compound  space group  functional  result
ordered SrGa0.5Al3.5  P-4m2  DFT (r2SCAN)  interband ε2 (3 eV) 22; interband ε2 (5 eV) 3.8
YRh2Sn  P4/mmm  DFT (r2SCAN)  absorption of a small sphere in water (400 to 700 nm) 17 μm²/μm³; absorption of a small sphere in water (700 to 1350 nm) 5.2 μm²/μm³